Calculated properties

* rhombohedral Ba2AuO2Cl in R-3m, no. 166, neutral vacancy on the Ba sublattice (V_Ba), supercell size: 42 atoms: LDA total spin moment m_s of the cell 2 Bohr magnetons, highest spin magnetic moment among all atomic sites 0.178 Bohr magnetons
* orthorhombic Cs2AuAs in Cmcm, no. 63, neutral vacancy on the Cs sublattice (V_Cs), supercell size: 32 atoms: r2SCAN+D3(BJ)-ATM (remark: doubtful: the moment doesn't fit the electron count, so bands are partly filled on this k-mesh) total spin moment m_s of the cell 0.750 Bohr magnetons, highest spin magnetic moment among all atomic sites 0.080 Bohr magnetons